Computed values

La2Au4Ga3Si (C222), point defect In_Au (site 1 of 3), 1 of 12 replaced
functional: r²SCAN
density of electronic states g(E) within roughly 0.4 eV on either side of the Fermi level: 0.429 states/eV per atom

Y4ZnGa3 (Pmm2)
functional: GGA-PBEsol
density of electronic states g(E) within roughly 0.4 eV on either side of the Fermi level: 0.985 states/eV per atom

Mo2Cr3Fe (R-3m)
functional: r²SCAN
density of electronic states g(E) within roughly 0.4 eV on either side of the Fermi level: 1.274 states/eV per atom

MgLa14Bi (P4/mmm), neutral point defect V_La (site 1 of 5), cell size N_atoms = 32
functional: LDA
density of electronic states g(E) within roughly 0.4 eV on either side of the Fermi level: 1.372 states/eV per atom